Calculated properties

With r2SCAN on r2SCAN+rVV10 geometries, we obtain for a free-standing (101) film of 5 cation layers cut from tetragonal (P42/nmc) HfO2 (indexed on a 3.6 × 3.6 × 5.2 Å cell, with 3 HCl taken up on each face per 45 Å² cell) (remark: not checked against measurements; it may have no barrier to the lower form; only metastable) a surface energy (mean of both faces, relative to the crystal and free HCl at 0 K) of -0.02 J/m², an energy relative to the bulk monoclinic (P21/c) phase and free HCl at 0 K of 142.7 meV per cation and an energy change from the bare film (per HCl taken up, negative if favorable) of -1.240 eV.